Calculations on YAl3O6 in R-3 with MS-B86bl yield a hole mass (harmonic mean over directions) of 1.385 m_e. Calculations on brannerite-type ZnV2O6 in C2/m (+3% biaxial strain in the (010) plane, other dimensions held) with PBEsol yield a hole mass (harmonic mean over directions) of 1.482 m_e, an energy relative to the unstrained cell of 7.681 meV/atom and a mean in-plane stress, positive in tension of 3.627 GPa. Calculations on Mn4FeRu3Ni4Ga4 in P-43m (+0.75% uniaxial strain along [111]) with PBEsol+DMFT yield a largest lasting moment of a d shell in the paramagnet of 3.369 μB and a largest instantaneous moment of a d shell of 3.571 μB. With HSE06, we obtain for Sr3HgSb2O9 in P-3m1 a calculated band gap of 1.16 eV. With PBEsol, we obtain for Fe5Sn in P-3m1 (-4.5% biaxial strain in the (0001) plane) a strain normal to the (0001) plane of 4.540 %. With MACE-MPA-0 (machine-learned potential), we obtain for Fe2PtNi9 in Cmmm (+3% uniaxial strain along [001]) a volume of 11.6 Å³ per atom. With TASK, we obtain for CrN in I4/mmm a density of states within about 0.4 eV of the Fermi level of 0.277 states/eV per atom and a largest spin moment on one atom of 2.776 μB. When CrN (NaCl type) is measured, the ordered moment is 2.4 μB (for Cr, low temperature, neutron diffraction). Calculations on KLiZn3O4 in Cm (+1.5% biaxial strain in the (001) plane, other dimensions held) with r2SCAN yield a mean distance to the nearest neighbour of 2.045 Å, a shortest distance from K to its first shell of neighbours of 2.855 Å and a longest distance from K to its first shell of neighbours of 3.007 Å. Calculations on Pt4PdNi7 in P-1 with r2SCAN yield a magnetic moment of 0.61 μB per atom. Calculations on ordered AlAs0.4Sb0.6 in R-3m with HSE06 yield a calculated band gap of 0.00 eV. With HSE06, we obtain for As4GeS8 in F-43m (at 3 GPa) a lattice constant a of 10.34 Å, a density of 3.782 g/cm³, a mean distance to the nearest neighbour of 2.320 Å, a shortest distance from As to its first shell of neighbours of 2.398 Å, a longest distance from As to its first shell of neighbours of 2.717 Å and a change in volume of -5.816 %. Calculations on Sn3Zn3Se5Te in P3m1 with PBEsol yield a calculated band gap of 0.00 eV. With rVV10, we obtain for VSn4Te10 in P-3m1 (-3% uniaxial strain along [11-20]) a volume of 31.8 Å³ per atom. Calculations on GdCu2P2 in I4/mmm with r2SCAN (remark: doubtful: it includes the strain energy of another functional's geometry) yield a formation energy of -0.72 eV per atom. Calculations on Sc2Ir3In2 in R3m with HSE06 yield a density of states within about 0.2 eV of the Fermi level of 0.519 states/eV per atom. With PBEsol+U, we obtain for GdCoPbSi2 in Aem2 a magnetic moment of 1.41 μB per atom.